RPBE ΔSCF on r²SCAN+rVV10 geometries gives a surface Ta atom (bonded to 5 N, and to Cl of the adsorbate; 0.5 Å below the adsorbate-free surface's top heavy atom) beside adsorbed atomic Cl on uncovered, distorted (100) face of TaN in its cubic phase (at a coverage of 0.65/nm²) (remark: its lab check passed, but had no case like this; the thin slab distorts; the surface is metastable, as it has a lower form; the slab is probably too thin, so it may be 0.4 eV off; its calibration, in a metal, may not carry over) an E_B(Ta 4f7/2) (E_F = 0, calibrated to one experimental line) of 23.89 eV. PBEsol ΔSCF on r²SCAN+rVV10 geometries gives a surface Ta atom (bonded to 10 Ta, and to 2 O of the adsorbate; 0.1 Å above the adsorbate-free surface's top heavy atom) beside intact adsorbed HCOOH on bare Ta(110) (coverage 0.81 per nm²) an E_B(Ta 4f7/2) (E_F = 0, calibrated to one experimental line) of 22.34 eV and a Ta 4f7/2 chemical shift referenced to the substrate's own Ta 4f7/2 line of 0.78 eV.